First-principles data

Within HSE06, an O vacancy near the interface of amorphous Y2O3 on amorphous SiO2 (1.3 Å into the amorphous SiO2 from interface 1, at a site bonded to 2 Si + 1 Y) (remark: one site in one model; includes a wider rearrangement of the stack; not converged with the cell's size; this method missed its lab check; includes rebonding) is found to have a ΔQ (+2/0) of 20.0 amu^½ Å.
Within r2SCAN on HSE06 geometries, a C atom occupying a N lattice site paired with a B atom occupying a Si lattice site (CN–BSi) in sinoite (Si₂N₂O) (charge -1, spin 1/2, about C1 symmetry, nucleus: O with 2 Si at 1.62 to 1.64 Å, 2.8 Å from the atom with the most spin) (remark: in a test radical the isotropic part was over 25% off the all-electron value) is found to have an isotropic hyperfine interaction with the oxygen-17 nucleus of -23.1 MHz and an anisotropic ¹⁷O hyperfine coupling constant b (A∥ = a + 2b) of -3.14 MHz.
Within HSE06, a Zn atom occupying an Al lattice site paired with a La atom occupying an Al lattice site (ZnAl–LaAl) in α-Al₂O₃ (charge 0, spin 1/2, about C1 symmetry, nucleus: O with 4 Al at 1.85 to 1.98 Å, 2.54 Å from the atom with the most spin) is found to have an isotropic hyperfine interaction with the oxygen-17 nucleus of -4.90 MHz, an anisotropic ¹⁷O hyperfine coupling constant b (A∥ = a + 2b) of -5.80 MHz, a ¹⁷O quadrupole coupling constant of 2.22 MHz, a η_EFG of 0.58, a spin density integrated over the atom's Voronoi cell of 0.031 electrons and a PAW-sphere s spin population of the atom of 0.001 electrons.
Within PBEsol, the band of the rock of GeH3 bonded to Si (mixed with the motion of the slab's own bonds; 4 modes per cell) at the reacting site after the step Ge2H6(g) → GeH3* + GeH3* (at the two atoms of one dimer (bare Si and bare Si)) on Si(001)-2×1 with all other surface sites capped by H (2.4 nm² cell) (remark: not checked against measurements; the product may have lower forms) is found to have an IIR per cell (E ⊥ surface) of 0.7 km/mol.
Within HSE06, a Si atom occupying a Ga lattice site paired with a Si atom occupying a Ga lattice site (SiGa–SiGa) in 3C-GaP (charge +1, spin 1/2, about C2v symmetry, nucleus: Ga with 4 P at 2.35 to 2.39 Å, 3.78 Å from the atom with the most spin, mean of 4 alike) is found to have a spin density integrated over the atom's Voronoi cell of 0.003 electrons, an integrated p spin density inside the atomic PAW sphere of -0.001 electrons and a d-projected spin magnetization within the atom's PAW sphere of 0.001 electrons.
The etch step (*O)3SiF + HF(g) + H2O(g) → (*O)2SiF2 + *OH + H2O(g) (HF breaking the Si-O back bond, with H2O as the proton's relay; biaxially strained by +4%) on hydroxylated low-cristobalite SiO₂(101) with 4.9 non-geminal silanols per nm² (1.76 nm² cell) was studied in transition-state theory on r2SCAN+rVV10 (remark: this method missed its lab check on barriers), where its log10 of the unimolecular rate constant in s⁻¹ at 25 °C, adsorbed state to transition state equals -4.5, its log10 of the unimolecular rate constant in s⁻¹ at 250 °C, adsorbed state to transition state equals 2.4 and its log10 of the unimolecular rate constant in s⁻¹ at 600 °C, adsorbed state to transition state equals 6.0.
Within transition-state theory with Eckart tunneling on CCSD(T)//ωB97X-D3(BJ), the addition channel of the gas-phase MoOCl₄ + HCOOH reaction leading to Mo(HCOO)(OH)Cl₄ (remark: not checked against measurements; may be far slower at low pressure; its basis overbinds saddles with such heavy atoms, so the barrier is probably too low) is found to have a base-10 logarithm of the limiting high-pressure rate constant k∞ in cm³ molecule⁻¹ s⁻¹ at 100 °C of -30.5, a base-10 logarithm of the limiting high-pressure rate constant k∞ in cm³ molecule⁻¹ s⁻¹ at 200 °C of -27.1, a base-10 logarithm of the limiting high-pressure rate constant k∞ in cm³ molecule⁻¹ s⁻¹ at 300 °C of -24.9 and a base-10 logarithm of the limiting high-pressure rate constant k∞ in cm³ molecule⁻¹ s⁻¹ at 400 °C of -23.3.
Within PW6B95-D3(BJ)//ωB97X-D3(BJ), the gas-phase protolysis MoOCl3 + (CH3)2NNH2 → MoO(CH3N(CH3)NH)Cl2 + HCl (remark: the same calculation in ωB97M-V missed its lab check on transition metals' reaction enthalpies) is found to have an enthalpy change of the reaction at 298 K of -45.7 kJ mol⁻¹.
Within harmonic transition-state theory on RPBE//rev-vdW-DF2, IrCl₃(a) → IrCl₂(a) + Cl(a) on the Ir(111) surface with a preadsorbed silicon density of 7.8 atoms/nm² (1.03 nm² cell) (remark: the surface itself rearranges; may be too fast, as any rise to the separated fragments isn't counted) is found to have a reactive sticking coefficient at 300 °C (log10) of 0.0.
A Ga antisite on the As site paired with a B atom occupying a Ga lattice site (GaAs–BGa) in zinc-blende GaAs (charge -1, spin 1/2, about Cs symmetry, nucleus: Ga with 1 B at 2.12 Å and 3 Ga at 2.43 to 2.54 Å, part of the defect and with the most spin) was studied in HSE06, where its spin density integrated over the atom's Voronoi cell equals 0.221 electrons, its PAW-sphere s spin population of the atom equals 0.002 electrons, its integrated p spin density inside the atomic PAW sphere equals 0.176 electrons and its d-projected spin magnetization within the atom's PAW sphere equals 0.015 electrons.
the RhCl(PF₃)₂* + B* → Rh(PF₃)₂* + BCl* step on the (100) surface of Rh was studied in rev-vdW-DF2 (remark: the barrier may be far too high, as the path may not begin at the reactant's lowest pose), where its d(Rh–Cl) at the transition state for the bond being cleaved equals 2.74 angstrom, its d(Cl–B) at the transition state for the incipient bond equals 2.18 angstrom, its magnitude of the imaginary frequency at the transition state in the rigid-slab approximation equals 166 1/cm, its net Bader charge of the adsorbate at the transition state equals -0.09 e and its zero-point energy correction to the forward activation energy equals -0.01 eV.
Within r²SCAN, an O atom (bonded to 1 In and 3 Zn; 2.81 Å from the defect) at an O vacancy holding two H (charge 0; as two H on metals; the missing O was bonded to 3 In and 1 Zn; nearest metals In at 2.0 Å, In at 2.1 Å, Zn at 2.5 Å, In at 2.6 Å and Zn at 3.2 Å) in non-crystalline In–Ga–Zn oxide with [In]:[Ga]:[Zn] = 2:1:3 (remark: not checked against measurements; a learned potential made the glass; with the core hole its sign may differ) is found to have an O 1s binding energy shift in the initial-state approximation, relative to the O mean in the pristine film of 0.32 eV and an initial-state O 1s core-level binding energy shift relative to the same atom in the defect-free structure of -0.21 eV.